First-principles data

compound	case	method	remark	isotropic ²⁹Si hyperfine coupling a [MHz]	axial ²⁹Si hyperfine coupling b (A∥ = a + 2b) [MHz]
diamond cubic Si	Ga(Si)-Cr(i) associate, charge 0, spin 5/2, about C3v symmetry, nucleus: Si with 4 Si at 2.35 to 2.36 Å, 4.55 Å from the atom with the most spin, mean of 3 alike	r2SCAN on HSE06 geometries	the isotropic part lacks core polarization	-3.37	-0.16